Simulation summary

[TASK on r²SCAN geometries] InGaZnO4 in the R3m structure with 2.78% S occupancy of the O positions (dopant density 1.4×10²¹ cm⁻³), Ga and Zn separated into different layers, periodic neutral dopants, 1Ga+3Zn neighbor site, undoped r2SCAN lattice parameters, site sym. m, w/o SOC (remark: not checked against measurements; another form is close in energy, and other methods may prefer it): valence-band shift ΔE_v relative to the undoped crystal, aligned at the host cores = 0.243 eV, unfolded spectral weight of the valence band maximum = 60 %, S-projected weight of the valence-band edge = 21 %, doping-induced conduction band edge shift (aligned at the host cores) = 0.082 eV, conduction-band-edge spectral weight after doping = 97 %, projection of the CBM state onto S = 1.2 %
[r²SCAN+rVV10//rev-vdW-DF2] the reaction NH* → H* + N* on Rh(100) (remark: the same calculation in rev-vdW-DF2 missed its lab check): E_a from the adsorbed reactant = 1.46 eV
[PBEsol] α-cristobalite SiO2(101) with a single-silanol density of 4.9 nm⁻², band of the skeletal bend at C bonded to three C and O (mixed with the skeletal bend at Hf bonded to two Cl and three O; rock of CH3 bonded to C; one mode per cell) at the reacting site after the step O-HfCl3* + tBuOH → O-HfCl2(OtBu)* + HCl (earlier: HfCl4 binds at O-H and loses Cl as HCl), simulation cell of 1.6 nm² (remark: not checked against measurements; the product may have lower forms): out-of-plane IR intensity per cell = 0.5 km/mol
[r²SCAN with semicore states] Ga-Zn-O in the amorphous phase (Ga:Zn at. ratio 1:1), Ga atom (bonded to 4 O at 1.81 to 1.85 Å), pristine, quenched model 7 (remark: such values missed their lab check; a learned potential made the glass): ⁷¹Ga quadrupole coupling C_Q (eQV_zz/h) = -12.5 MHz